At the rev-vdW-DF2//r²SCAN+rVV10 level, the reaction Co(C5H5)(CO)* → Co(C5H5)* + CO* (further dissociation; following CoCp(CO)2 → Co(C5H5)(CO)* + CO*; the grafted Co is bonded to three Ru of the surface) on bare Ru(0001) (1.01 nm² cell) (remark: not checked against measurements; a structure isn't fully relaxed) shows a ΔE to the best-site product found of 0.03 eV. At the rev-vdW-DF2 level, the reaction CH3C(O)CC(CH2)O* + O* → CH3C(O)CC(CH)O* + OH* on Mo(110) (remark: this method missed its lab check) shows an energy barrier measured from the isolated adsorbed reactants of 1.61 eV. According to transition-state theory on HSE06-D3(BJ)//r²SCAN+rVV10, the reaction O-H* + MoO2Cl2 → O-MoO2Cl* + HCl at a full inhibitor layer of (dimethylamino)trimethylsilane (bound by SiMe3(NMe2) + H* → SiC3H9* + C2H7N; 2.5 per nm²) on amorphous HfO2 with 6.7×10¹⁴ OH/cm² (in-plane cell area 1.19 nm², pressure of the gas 10 Pa) (remark: not checked against measurements; an unconfirmed saddle; one patch of a glass that a learned potential made; with estimated vibrations) has an Arrhenius activation energy of the reaction from the adsorbed state at 400 °C of 0.85 eV, a log10 k_fwd (k_fwd in s⁻¹, adsorbed reactant) at 400 °C of 6.8 and a log10 of the probability of reaction per gas-surface collision at 400 °C of -0.7. At the HSE06 level, Ti on Si's site in Si2N2O (space group Cmc21) (charge -2, spin 1, about C1 symmetry, nucleus: Si with 1 O at 1.64 Å and 3 N at 1.64 to 1.75 Å, 3.31 Å from the atom with the most spin) (remark: this charge is never the stable one; the ground state is unsure) shows an integrated spin magnetization in the atom's Voronoi volume of 0.014 electrons, a s-orbital spin population in the atom's PAW sphere of 0.005 electrons, a p-orbital spin population in the atom's PAW sphere of 0.006 electrons and a d contribution to the site's PAW-sphere spin magnetisation of 0.002 electrons. At the r2SCAN level, a Zn atom (bonded to 5 O; 2.66 Å from the defect) at interstitial H (charge +1; as a hydroxyl; nearest metals Zn at 2.3 Å, Ga at 2.4 Å, Zn at 2.4 Å, In at 2.6 Å and Zn at 2.7 Å) in a-InGaZnO4 cooled at a rate of 3 × 10¹² K/s (remark: not checked against measurements; a learned potential made the glass; without the cell's charged background, about 0.2 eV higher per unit of positive charge; with the core hole its sign may differ) shows a Zn 1s XPS binding energy shift (initial-state approximation) referenced to the mean of all Zn sites in the defect-free film of -0.41 eV and a change in the atom's initial-state Zn 1s binding energy on introducing the defect of 0.05 eV. At the RPBE//r²SCAN+rVV10 level, the removal of one surface atom as Cu(g) on Cl/Cu(100) with 11.8 Cl atoms nm⁻² adsorbed on the originally clean surface (1.01 nm² surface cell) (remark: not checked against measurements; a rebuilt layer, which a real surface needn't reach; an upper bound) shows a removal energy of the most easily removed site found, with surface species providing any ligands of 4.20 eV. At the DD-PBE0 on HSE06 geometries level, a Fe–Zn defect pair (Fe(i)–Zn(Si)) in diamond cubic silicon (charge -1, spin 3/2, about C3v symmetry, nucleus: Fe with 1 Zn at 2.46 Å and 9 Si at 2.46 to 2.81 Å, part of the defect and with the most spin) (remark: transition-metal guests' couplings missed their lab check; the orbital term is left out, and may be large) shows an isotropic component of the ⁵⁷Fe A tensor of -11.9 MHz and an axial component T of the ⁵⁷Fe hyperfine tensor (A∥ = a_iso + 2T) of 3.50 MHz. According to ωB97M-V/SMD//B3LYP-D4, the aqueous cleavage of the Zr-N bond of Zr(OH)3-NH2 (a cluster model of the oxidised surface of a nitride of Zr) by HF with H3O⁺ (3 further explicit waters, etchant at 1 mol/L, its parts already together, a path on which the metal first binds the new group) (remark: this method missed its lab check; the metal has fewer neighbors than in many solids, so may react far more easily than its film; the metal may hold too few waters; ωB97M-V's barriers on metals are below measured ones) has a Gibbs energy of activation at 25 °C taken as the largest increase from the reactants or any preceding minimum of 43.2 kJ/mol and a decadic logarithm of the Eyring–Polanyi rate per bond in s⁻¹ at 25 °C with the pre-formed etchant complex at 1 mol dm⁻³ of 5.2.